{"compound": "V6RuGe", "space_group": "Pm-3", "method": "r2SCAN meta-GGA", "G [GPa]": 94.5, "Young's modulus E [GPa]": 247, "lateral contraction ratio ν": 0.31, "D_calc [g cm⁻³]": 7.48, "bulk modulus [GPa]": 217, "elastic anisotropy index Aᵁ": 0.14}
{"compound": "ordered Ba₀.₅Sr₀.₂₅Ca₀.₂₅O", "space_group": "P2/m", "method": "r2SCAN meta-GGA", "G [GPa]": 47.1, "Young's modulus E [GPa]": 120, "lateral contraction ratio ν": 0.27, "D_calc [g cm⁻³]": 5.30, "bulk modulus [GPa]": 86.0, "elastic anisotropy index Aᵁ": 0.04}
{"compound": "ordered Y₂BiAs₀.₅P₀.₅", "space_group": "P2/m", "method": "r2SCAN+rVV10", "G [GPa]": 45.6, "Young's modulus E [GPa]": 113, "lateral contraction ratio ν": 0.24, "D_calc [g cm⁻³]": 6.74, "bulk modulus [GPa]": 72.8, "elastic anisotropy index Aᵁ": 0.83}
{"compound": "L12 Mn₃Ir", "space_group": "Pm3̄m", "method": "r2SCAN meta-GGA", "G [GPa]": 94.0, "Young's modulus E [GPa]": 231, "lateral contraction ratio ν": 0.23, "D_calc [g cm⁻³]": 10.7, "bulk modulus [GPa]": 144, "elastic anisotropy index Aᵁ": 0.90, "experimental value": "density = 11070 kg/m³ (L12 (AuCu3 type))"}
{"compound": "ScRuRhIn", "space_group": "Pmmm", "method": "r2SCAN meta-GGA", "G [GPa]": 74.7, "Young's modulus E [GPa]": 195, "lateral contraction ratio ν": 0.31, "D_calc [g cm⁻³]": 9.27, "bulk modulus [GPa]": 167, "elastic anisotropy index Aᵁ": 0.14}
{"compound": "TlLuS₂", "space_group": "R3̄m", "method": "r2SCAN meta-GGA", "G [GPa]": 30.9, "Young's modulus E [GPa]": 77.5, "lateral contraction ratio ν": 0.25, "D_calc [g cm⁻³]": 7.35, "bulk modulus [GPa]": 52.4, "elastic anisotropy index Aᵁ": 0.51}
{"compound": "Tb₂RhSi₃", "space_group": "P6₃/mmc", "method": "r2SCAN meta-GGA", "G [GPa]": 76.8, "Young's modulus E [GPa]": 188, "lateral contraction ratio ν": 0.22, "D_calc [g cm⁻³]": 7.32, "bulk modulus [GPa]": 108, "elastic anisotropy index Aᵁ": 0.30}
{"compound": "NaCdPO4", "space_group": "Pnma", "method": "r2SCAN meta-GGA", "G [GPa]": 37.5, "Young's modulus E [GPa]": 98.5, "lateral contraction ratio ν": 0.31, "D_calc [g cm⁻³]": 4.29, "bulk modulus [GPa]": 87.3, "elastic anisotropy index Aᵁ": 0.17}
{"compound": "ZrMnAl", "space_group": "Amm2", "method": "r2SCAN meta-GGA", "G [GPa]": 83.0, "Young's modulus E [GPa]": 194, "lateral contraction ratio ν": 0.17, "D_calc [g cm⁻³]": 5.55, "bulk modulus [GPa]": 97.6, "elastic anisotropy index Aᵁ": 0.02}
{"compound": "SnNbS2", "space_group": "P63/mmc", "method": "r2SCAN meta-GGA", "G [GPa]": 32.4, "Young's modulus E [GPa]": 85.2, "lateral contraction ratio ν": 0.31, "D_calc [g cm⁻³]": 5.41, "bulk modulus [GPa]": 76.5, "elastic anisotropy index Aᵁ": 4.2, "experimental value": "density = 5.51 g/cm³ (X-ray density, X-ray powder diffraction)"}
{"compound": "Rh₂Al₈Ge", "space_group": "C2/m", "method": "r2SCAN meta-GGA", "G [GPa]": 63.0, "Young's modulus E [GPa]": 161, "lateral contraction ratio ν": 0.28, "D_calc [g cm⁻³]": 4.82, "bulk modulus [GPa]": 120, "elastic anisotropy index Aᵁ": 0.35}
{"compound": "Gd₂ZnTiO₆", "space_group": "P2₁/c", "method": "r2SCAN meta-GGA", "G [GPa]": 76.8, "Young's modulus E [GPa]": 202, "lateral contraction ratio ν": 0.32, "D_calc [g cm⁻³]": 7.47, "bulk modulus [GPa]": 182, "elastic anisotropy index Aᵁ": 0.27}
{"compound": "ScHf2Fe3", "space_group": "P4/mmm", "method": "r2SCAN meta-GGA", "G [GPa]": 92.6, "Young's modulus E [GPa]": 233, "lateral contraction ratio ν": 0.26, "D_calc [g cm⁻³]": 10.4, "bulk modulus [GPa]": 163, "elastic anisotropy index Aᵁ": 0.34}
{"compound": "Y2HfIr4Si3", "space_group": "P-4m2", "method": "r2SCAN meta-GGA", "G [GPa]": 66.6, "Young's modulus E [GPa]": 178, "lateral contraction ratio ν": 0.34, "D_calc [g cm⁻³]": 11.4, "bulk modulus [GPa]": 182, "elastic anisotropy index Aᵁ": 0.35}
{"compound": "Y₂Pd₃ZnGa₄", "space_group": "P4̄m2", "method": "r2SCAN meta-GGA", "G [GPa]": 23.5, "Young's modulus E [GPa]": 65.9, "lateral contraction ratio ν": 0.40, "D_calc [g cm⁻³]": 7.64, "bulk modulus [GPa]": 110, "elastic anisotropy index Aᵁ": 1.7}
{"compound": "La₂MnCo₃As₄", "space_group": "P4̄m2", "method": "r2SCAN meta-GGA", "G [GPa]": 61.2, "Young's modulus E [GPa]": 152, "lateral contraction ratio ν": 0.25, "D_calc [g cm⁻³]": 7.63, "bulk modulus [GPa]": 99.6, "elastic anisotropy index Aᵁ": 0.12}